Computed values

According to r²SCAN+rVV10, SiS2 (space group P2_1/c) (T/K = 300) has a phonon thermal conductivity of 4.7 W/m·K, an isotopically pure κ_ph of 4.8 W/m·K, a lattice thermal conductivity including grain-boundary scattering (100 nm grains) of 3.6 W/m·K, a lattice contribution to the thermal diffusivity of 3.2 mm²/s, a heat capacity at constant volume (C_v) of 1.47 MJ/(m³ K) and a heat-capacity-weighted phonon–phonon linewidth in per cent of frequency of 0.79.

According to r²SCAN + spin-orbit coupling, valence-band holes in BaYCuS3 (space group Cmcm) has a peak thermoelectric power factor per relaxation time at 300 K of 8.7 ×10¹⁰ W/(m K² s), a peak thermoelectric power factor per relaxation time at 600 K of 21 ×10¹⁰ W/(m K² s) and a peak thermoelectric power factor per relaxation time at 900 K of 29 ×10¹⁰ W/(m K² s).

According to r²SCAN + spin-orbit coupling, conduction electrons in Sr3SbN (space group P6_3/mmc) has a Seebeck coefficient at 900 K and a carrier concentration of 1e+18 cm⁻³ of -656 μV/K, a Seebeck coefficient at 900 K and a carrier concentration of 1e+19 cm⁻³ of -462 μV/K, a Seebeck coefficient at 900 K and a carrier concentration of 1e+20 cm⁻³ of -269 μV/K and a Seebeck coefficient at 900 K and a carrier concentration of 1e+21 cm⁻³ of -112 μV/K.

At the r²SCAN+rVV10 level, rock salt EuTe (space group Fm-3m) shows a net magnetization of 3.50 μ_B/atom.

At the r²SCAN level, LaIn3 (space group Pm-3m) shows a frequency of the highest phonon mode of 150 1/cm, a ⟨ω_ph⟩ of 90 1/cm, a Debye temperature from the first moment of the phonon density of states of 173 K, a largest phonon band gap of 8 1/cm, a phonon zero-point energy E_ZP of 16.8 meV atom⁻¹ and an isochoric specific heat capacity (298 K) of 0.203 J/(g K). When it is measured, the Debye temperature is 170 K (AuCu3 type, calorimetric, fit to heat capacity over 7-300 K).

According to r²SCAN and r²SCAN+rVV10, Ag2SiTe3 (space group Cmc2_1) has a largest linear electro-optic coefficient of 8.59 pm/V, a maximum electro-optic figure of merit n³r of 323 pm/V and a maximum n³r/ε with ε along the applied field of 24.2 pm/V.

According to r²SCAN+rVV10, SrSe2 (space group Pnma) (remark: has imaginary modes; without LO-TO splitting) has a highest-frequency Γ mode without LO–TO splitting of 205 1/cm.

According to r²SCAN + spin-orbit coupling, rock-salt ErSb (space group Fm-3m) (remark: The undoped crystal's own electrons and holes change the coefficient by 10 μV/K or more up to 10²¹ per cm³ at 300 K, up to 10²¹ at 600 K and up to 10²¹ at 900 K, and the second set's often at heavier doping and lower temperature too. Those values, of which some even have their sign reversed, hang on the overlap, and on giving electrons and holes the same relaxation time. r2SCAN can close a real gap. In the DFT code and without spin-orbit coupling, HSE06 gives these bands no gap) has an undoped Seebeck coefficient at 300 K of -7 μV/K, an undoped Seebeck coefficient at 600 K of -13 μV/K and an undoped Seebeck coefficient at 900 K of -18 μV/K.